Simulation summary

Within HSE06 on r2SCAN geometries, an In atom (bonded to 6 O; 3.89 Å from the defect) at interstitial H (charge +1; as a hydroxyl; nearest metals Zn at 2.5 Å, Zn at 2.5 Å, Zn at 2.6 Å, In at 2.7 Å and In at 3.2 Å) in amorphous mixed oxide of indium, gallium and zinc in the atomic proportions 2:1:3 (remark: such values missed their lab check, which had only other elements; a learned potential made the glass; includes a lasting rearrangement of the glass) is found to have a nuclear quadrupole interaction constant C_Q(¹¹⁵In) of 179 MHz.
Within HSE06 on r2SCAN geometries, an In atom (bonded to 4 O; 3.64 Å from the defect) at an O vacancy (charge 0; the missing O was bonded to 2 In and 2 Zn; nearest metals In at 1.6 Å, In at 1.8 Å, Zn at 2.3 Å, Zn at 2.5 Å and Zn at 3.2 Å) in amorphous mixed oxide of indium, gallium and zinc in the atomic proportions 3:1:1 (remark: such values missed their lab check, which had only other elements; a learned potential made the glass; includes a lasting rearrangement of the glass) is found to have a nuclear quadrupole interaction constant C_Q(¹¹⁵In) of -274 MHz.
Within HSE06 on r2SCAN geometries, an In atom (bonded to 5 O at 2.09 to 2.19 Å) in amorphous mixed oxide of indium, gallium and zinc in the atomic proportions 1:2:1 (defect-free quenched configuration #8) (remark: such values missed their lab check, which had only other elements; a learned potential made the glass) is found to have a nuclear quadrupole interaction constant C_Q(¹¹⁵In) of 261 MHz.
Within DFT (r2SCAN), an In atom (with a share of the trapped electrons; neighbours O at 2.17, 2.19, 2.20 and 2.39 Å; nearest metal In at 2.97 Å; 1.95 Å from the defect) at an O vacancy with one H 3.6 Å away (charge -1; as H on metal; the missing O was bonded to 3 In and 1 Zn; the metals nearest to the vacant site are In at 1.7 Å, In at 2.0 Å, In at 2.3 Å, In at 3.5 Å and In at 3.9 Å) in amorphous mixed oxide of indium, gallium and zinc in the atomic proportions 10:1:1 (remark: such values missed their lab check, which had only other elements; a learned potential made the glass; it may ionize in a larger cell; metals trap two of the electrons, and in HSE06 such forms are almost never as stable as charge +1) is found to have a nuclear quadrupole interaction constant C_Q(¹¹⁵In) of -230 MHz and an electric field gradient asymmetry parameter of 0.76.
Within DFT (r2SCAN), an In atom (bonded to 5 O; to 6 O without the defect; 2.36 Å from the defect) at an O vacancy with one H 3.1 Å away (charge -1; as H on metal; the missing O was bonded to 3 In; the metals nearest to the vacant site are In at 1.5 Å, In at 2.1 Å, In at 2.4 Å, Zn at 2.4 Å and In at 3.6 Å) in amorphous In-Zn oxide (In:Zn = 2:1) (remark: such values missed their lab check, which had only other elements; a learned potential made the glass; it may ionize in a larger cell; metals trap two of the electrons, and in HSE06 such forms are almost never as stable as charge +1; includes a lasting rearrangement of the glass) is found to have a nuclear quadrupole interaction constant C_Q(¹¹⁵In) of -373 MHz and an electric field gradient asymmetry parameter of 0.33.
An In atom (with a share of the trapped electrons; neighbours O at 2.13, 2.17, 2.27 and 2.36 Å; nearest metal Zn at 2.61 Å; 5.11 Å from the defect) at an O vacancy holding one H (charge -1; as H on metal; the missing O was bonded to 1 Ga and 2 Zn; nearest metals Ga at 1.8 Å, Zn at 1.9 Å, Zn at 2.5 Å, Ga at 2.9 Å and Zn at 3.4 Å) in amorphous mixed oxide of indium, gallium and zinc in the atomic proportions 1:3:6 was studied in DFT (r2SCAN) (remark: such values missed their lab check, which had only other elements; a learned potential made the glass; it may ionize in a larger cell; metals trap two of the electrons, and in HSE06 such forms are almost never as stable as charge +1), where its nuclear quadrupole interaction constant C_Q(¹¹⁵In) equals -342 MHz and its electric field gradient asymmetry parameter equals 0.76.
Within LAK on r2SCAN geometries, an In atom (with a share of the trapped electrons; neighbours O at 2.16, 2.23 and 2.29 Å; nearest metal Zn at 2.89 Å; 2.73 Å from the defect) at interstitial H (charge -1; as a hydroxyl; nearest metals Zn at 2.5 Å, Zn at 2.6 Å, Ga at 2.7 Å, In at 2.7 Å and In at 2.8 Å) in amorphous mixed oxide of indium, gallium and zinc in the atomic proportions 5:1:6 (remark: such values missed their lab check, which had only other elements; a learned potential made the glass; it may ionize in a larger cell; metals trap two of the electrons, and in HSE06 such forms are almost never as stable as charge +1; includes a lasting rearrangement of the glass; the sign means little, as η is near 1) is found to have a nuclear quadrupole interaction constant C_Q(¹¹⁵In) of 245 MHz and an electric field gradient asymmetry parameter of 0.94.
An In atom (bonded to 6 O; 3.69 Å from the defect) at an O vacancy (charge +2; the missing O was bonded to 3 In and 1 Zn; nearest metals Zn at 2.2 Å, In at 2.4 Å, In at 2.5 Å, In at 2.6 Å and In at 3.0 Å) in amorphous mixed oxide of indium, gallium and zinc in the atomic proportions 5:1:3 was studied in DFT (r2SCAN) (remark: such values missed their lab check, which had only other elements; a learned potential made the glass), where its nuclear quadrupole interaction constant C_Q(¹¹⁵In) equals -136 MHz and its electric field gradient asymmetry parameter equals 0.49.